DFT results

| compound | space group | functional | result |
|---|---|---|---|
| AuAlWO6 | P222 | r²SCAN | E_f -1.92 eV/atom |
| Ba2PtO2 | I4/mmm | r²SCAN | E_f -2.18 eV/atom |
| HfZr3Re6Zn2 | P3m1 | r²SCAN | V/N 17.1 Å3/atom |
| Sc2InN2 | P6_3/mmc | r²SCAN | V/N 13.9 Å3/atom |
| Ga2TeF4 | Cmcm | r2SCAN+rVV10 | total magnetic moment per atom 0.00 μ_B/atom |
| NdCu3Fe4O12 | Im-3 | r2SCAN+U | ρ 6.15 g/cm³; formation energy with respect to competing phases 0 meV atom⁻¹ |
| CoGaB | C2/c | r²SCAN | V/N 10.6 Å3/atom |
| MnGaAlTe3Se | P2 | r2SCAN+rVV10 | largest site-resolved magnetic moment 4.35 μ_B; saturation magnetization 0.00 T; energy of the lowest non-ferromagnetic order relative to the ferromagnetic state -8 meV per magnetic atom |